Calculated properties

| Compound | Space group | Case | Method | Near-Fermi-level density of states (DOS, window half-width ≈ 0.2 eV) [states/eV per atom] |
|---|---|---|---|---|
| CaCu2Al | - | (11-20) slab, ≈10 Å thick, Al → Ga substitution at the outermost Al sites | r2SCAN | 0.520 |
| YNi2Zn4 | - | (100) slab, ca. 10 Å thick, in the ordered crystal's own setting, outermost Zn sites occupied by Ag | HSE06 | 0.543 |
| KRuO3 | R-3m, no. 166 | - | AM05 | 0.492 |
| MoGeSi(110) slab | P4/mmm, no. 123 | 6.9 Å thick | HSE06 | 0.453 |